Simulation summary

With ωB97M-V//r2SCAN+rVV10, we obtain for the reaction Al* + 3 F* + 3 HCOOH(g) → Al vacancy + Al(HCOO)3(g) + 3 HF(g) at a top Al atom (originally bonded to 5 F) on α-AlF3(01-12) at its fivefold site (1.92 nm² cell) (remark: r2SCAN+rVV10 missed its lab check on which materials etch) a net reaction energy per atom removed of 5.28 eV.